According to r²SCAN, the (101̄2) facet of trigonal ordered Cd₀.₅Zn₀.₅O (P3m1) has a γ_surf of 0.79 J/m2.
According to r²SCAN, the (120) facet of tetragonal AgO₂ (P4₂/mnm) (remark: perhaps lowered by a distortion) has a γ_surf of 0.37 J/m2.
According to r²SCAN, the (172) facet of orthorhombic BeGa₄S₇ (Imm2) has a γ_surf of 0.60 J/m2.
At the r²SCAN level, the (110) facet of orthorhombic MgTiRuS₄ (Imma) (remark: perhaps lowered by a distortion) shows a γ_surf of 0.61 J/m2.
At the r²SCAN+rVV10 level, the (102) facet of orthorhombic OF₂ (oxygen difluoride) (Aea2) shows a γ_surf of 0.10 J/m2.
At the r²SCAN level, the (112) facet of tetragonal W₂B (ditungsten boride) (I4/mcm) shows a γ_surf of 3.55 J/m2.
According to r²SCAN, the (021) facet of orthorhombic Si₅C₂N₄ (Cmc2₁) (remark: may be polar) has a γ_surf of 3.27 J/m2.
At the r²SCAN level, the (101) surface of marcasite FeS2 (Pnnm) (no spin) shows a γ_surf of 0.99 J/m2.
According to r²SCAN+rVV10, the (101̄2) facet of trigonal NaSrCu₂Sb₂ (P3̄m1) (remark: perhaps lowered by a distortion) has a γ_surf of 0.62 J/m2.
According to r²SCAN, the (101̄4) facet of rhombohedral Zr₃ON (R3̄) has a γ_surf of 1.97 J/m2.
At the r²SCAN level, the (0001) facet of hexagonal InNb₃S₆ (P6̄2m) shows a γ_surf of 0.18 J/m2.
At the r²SCAN level, the (100) facet of monoclinic Lu₂WO₆ (P2/c) shows a γ_surf of 1.26 J/m2.
According to r²SCAN+U, the (201̄) facet of monoclinic Cu₂Ta₄O₁₁ (Cc) (remark: perhaps lowered by a distortion) has a γ_surf of 1.04 J/m2.
According to r²SCAN, the (102̄) facet of monoclinic MnFeGe₂ (P2₁) has a γ_surf of 1.06 J/m2.
According to r²SCAN, the (111) facet of cubic ordered Hg₀.₂₅Cd₀.₇₅ (Pm3̄m) has a γ_surf of 0.36 J/m2.
At the r²SCAN level, the (101̄0) facet of hexagonal LiPtGa (P6₃/mmc) shows a γ_surf of 0.85 J/m2.
According to GGA-PBEsol, the (101) surface of CaAu2Ga8 (I4/mmm) has a γ_surf of 0.82 J/m2.
At the LDA level, the (001) facet of tetragonal TiNb₄Al (P4/mmm) shows a γ_surf of 2.15 J/m2.
According to r²SCAN, the (001) facet of tetragonal ordered Sc₀.₅Al₀.₅Zr₆N₈ (P4/mmm) has a γ_surf of 1.44 J/m2.
At the r²SCAN+rVV10 level, the (111) facet of triclinic TlCu₃In₆SiTe₁₃ (P1) (remark: may be polar) shows a γ_surf of 0.44 J/m2.
According to r²SCAN, the (101) facet of tetragonal Ga₂SiS (I4̄2d) has a γ_surf of 0.83 J/m2.
At the r²SCAN level, the (130) facet of monoclinic CsAlSeS (Cc) shows a γ_surf of 0.19 J/m2.
At the r²SCAN level, the (010) facet of orthorhombic CaTeO₃ (calcium tellurite) (Pnma) shows a γ_surf of 0.52 J/m2.
At the r²SCAN level, the (101̄1) facet of hexagonal Ta₂Ni₃Si (P6₃/mmc) shows a γ_surf of 2.77 J/m2.